Calculated properties

According to r2SCAN+rVV10, lone calcium atom on a free-standing one-layer 1T-PtSe2 membrane with two Se vacancies, one in each face and as near each other as possible (at the relaxed adatom position) has a Bader charge of Ca of 1.48 e, a Hirshfeld moment of Ca of 0.00 μB, a net spin moment of 0.0 μB, a shortest Ca-Pt distance of 2.70 Å and a shortest Ca-Se distance of 2.81 Å.
At the DFT (r2SCAN) level, the Y–vacancy complex (Y_Ca–v_F) in fluorite calcium difluoride (charge 0, atom: Ca with 7 F at 2.36 to 2.44 Å, 2.3 Å from the defect) shows a Bader charge of Ca (ground state) of 1.59 e.
At the DFT (r2SCAN) level, vacancy-assisted Ca migration in platinum dialuminide (PtAl2) (Fm-3m) (Al-site substitutional–vacancy pair, vacancy also on the Al site) shows a Bader charge of Ca (in the lowest state) of 1.40 e, a magnetic moment of Ca (in the lowest state) of 0 μB, a relaxation volume (in the lowest state) of 4.2 Å³, a shortest Ca-Pt distance (in the lowest state) of 2.65 Å and a shortest Ca-Al distance (in the lowest state) of 3.31 Å.
At the r2SCAN+rVV10 level, single Ca atom on free-standing ML 1H-MoSe2 with one empty Se column (at the relaxed adatom position) shows a Bader charge of Ca of 1.46 e, a Hirshfeld moment of Ca of 0.00 μB, a net spin moment of 0.0 μB, a shortest Ca-Mo distance of 3.09 Å and a shortest Ca-Se distance of 3.15 Å.